Simulation summary

KTiO(BO3) (space group P3), wavelength: 1064; crystal optics for second-harmonic generation (r2SCAN's bands, shifted to HSE06's gap); walk-off angle ρ for the best phase-matched direction at 1064 nm: 3.0 degrees; birefringence at 1064 nm: 0.100; minimum phase-matchable second-harmonic wavelength λSH: 316 nm
orthorhombic Rb2LiNbO4 (space group Cmc21, #36), wavelength: 1064; crystal optics for second-harmonic generation (r2SCAN's bands, shifted to HSE06's gap); walk-off angle ρ for the best phase-matched direction at 1064 nm: 0.2 degrees; birefringence at 1064 nm: 0.021; minimum phase-matchable second-harmonic wavelength λSH: 527 nm
trigonal CaB6N6Cl2 (space group P3, #143), wavelength: 1064; crystal optics for second-harmonic generation (r2SCAN+rVV10's bands, shifted to HSE06's gap); walk-off angle ρ for the best phase-matched direction at 1064 nm: 7.3 degrees; birefringence at 1064 nm: 0.308; minimum phase-matchable second-harmonic wavelength λSH: 262 nm
tetragonal K2CaTiO4 (space group I-4, #82), wavelength: 1064; crystal optics for second-harmonic generation (r2SCAN's bands, shifted to HSE06's gap); walk-off angle ρ for the best phase-matched direction at 1064 nm: 0.1 degrees; birefringence at 1064 nm: 0.025; minimum phase-matchable second-harmonic wavelength λSH: 531 nm
monoclinic Pb2(CO3)F2 (space group C2, #5), wavelength: 1064; crystal optics for second-harmonic generation (r2SCAN+rVV10's bands, shifted to HSE06's gap); walk-off angle ρ for the best phase-matched direction at 1064 nm: 4.4 degrees; birefringence at 1064 nm: 0.143; minimum phase-matchable second-harmonic wavelength λSH: 303 nm
monoclinic KBS3 (space group Cc, #9), wavelength: 1064; crystal optics for second-harmonic generation (r2SCAN's bands, shifted to HSE06's gap); walk-off angle ρ for the best phase-matched direction at 1064 nm: 9.2 degrees; birefringence at 1064 nm: 0.324; minimum phase-matchable second-harmonic wavelength λSH: 390 nm
orthorhombic CaPbTi2O6 (space group Amm2, #38), wavelength: 1064; crystal optics for second-harmonic generation (r2SCAN's bands, shifted to HSE06's gap); walk-off angle ρ for the best phase-matched direction at 1064 nm: 1.8 degrees; birefringence at 1064 nm: 0.077; minimum phase-matchable second-harmonic wavelength λSH: 468 nm
tetragonal Pb(BF4)2 (space group P-4, #81), wavelength: 1064; crystal optics for second-harmonic generation (r2SCAN+rVV10's bands, shifted to HSE06's gap); walk-off angle ρ for the best phase-matched direction at 1064 nm: 0.4 degrees; birefringence at 1064 nm: 0.014; minimum phase-matchable second-harmonic wavelength λSH: 477 nm
monoclinic KLiSeO3 (space group Cc, #9), wavelength: 1064; crystal optics for second-harmonic generation (r2SCAN's bands, shifted to HSE06's gap); walk-off angle ρ for the best phase-matched direction at 1064 nm: 2.8 degrees; birefringence at 1064 nm: 0.073; minimum phase-matchable second-harmonic wavelength λSH: 270 nm
monoclinic WTeO5 (space group P21, #4), wavelength: 1064; crystal optics for second-harmonic generation (r2SCAN's bands, shifted to HSE06's gap); walk-off angle ρ for the best phase-matched direction at 1064 nm: 5.8 degrees; birefringence at 1064 nm: 0.212; minimum phase-matchable second-harmonic wavelength λSH: 363 nm
rhombohedral ScSbO3 (space group R3m, #160), wavelength: 1064; crystal optics for second-harmonic generation (r2SCAN's bands, shifted to HSE06's gap); walk-off angle ρ for the best phase-matched direction at 1064 nm: 3.5 degrees; birefringence at 1064 nm: 0.108; minimum phase-matchable second-harmonic wavelength λSH: 355 nm